[transition-state theory on rev-vdW-DF2//r2SCAN+rVV10] amorphous SiO2 with 4.1 OH per 100 Å² of surface, reaction O-H* + Hf(OtBu)4 → O-Hf(OtBu)3* + tBuOH (Hf(OtBu)4 = tetrakis(tert-butoxo)hafnium) at a full inhibitor layer of butylphosphonic acid (bound by BuPO3H2 + OH* → PC4H10O3* + H2O; 3.4 per nm²), less one molecule per cell,, cell footprint 1.45 nm², gas pressure set to 10 Pa (remark: not checked against measurements; from a constrained structure, not a true saddle; one patch of a glass that a learned potential made; the slab has a lower form; with estimated vibrations): log10 of the first-order rate constant for reaction of the adsorbed species, in s⁻¹, at 250 °C = -6.7
[transition-state theory on rev-vdW-DF2//r2SCAN+rVV10] amorphous HfO2 with 6.7 OH per 100 Å² of surface, reaction O-[C3H9Si]* + Hf(MeCp)2Me(OMe) → O-Hf(MeCp)2(OMe)* + [C3H9Si]Me (Hf(MeCp)2Me(OMe) = methoxo(methyl)bis(methylcyclopentadienyl)hafnium) at a full inhibitor layer of (dimethylamino)trimethylsilane (bound by SiMe3(NMe2) + H* → SiC3H9* + C2H7N; 2.5 per nm²), less one molecule per cell,, cell footprint 1.19 nm², gas pressure set to 10 Pa (remark: not checked against measurements; an unconfirmed saddle; one patch of a glass that a learned potential made; with estimated vibrations): log10 of the first-order rate constant for reaction of the adsorbed species, in s⁻¹, at 250 °C = -19.3
[transition-state theory on rev-vdW-DF2//r2SCAN+rVV10] amorphous Al2O3 with 7.2 OH per nm², carrying the product of Mo(cht)(CO)3 → Mo(cht)(CO)2* + CO, reaction Mo(cht)(CO)2* + H2 → MoH(CO)2(cht·H)*, cell footprint 1.11 nm², gas pressure set to 10 Pa (remark: not checked against measurements; a higher saddle may lie on the way; one patch of a glass that a learned potential made; the slab has a lower form; with estimated vibrations): log10 of the first-order rate constant for reaction of the adsorbed species, in s⁻¹, at 250 °C = 0.6
[transition-state theory on HSE06-D3(BJ)//r2SCAN+rVV10] a-Si3N4 with 4.3 NH2/nm² and 4.3 NH/nm², reaction N-[C4H8O]* + Hf(OtBu)4 → N-Hf(OtBu)3* + [C4H8O]OtBu* (Hf(OtBu)4 = tetrakis(tert-butoxo)hafnium) at a full inhibitor layer of butanal (bound by butanal → C4H8O*; 0.9 per nm²), cell footprint 1.16 nm², gas pressure set to 10 Pa (remark: not checked against measurements; a higher saddle may lie on the way; an unconfirmed saddle; crowded by its periodic images; its edge-sharing tetrahedra may be unusually reactive; one patch of a glass that a learned potential made; the slab has a lower form; with estimated vibrations): log10 of the first-order rate constant for reaction of the adsorbed species, in s⁻¹, at 250 °C = -18.1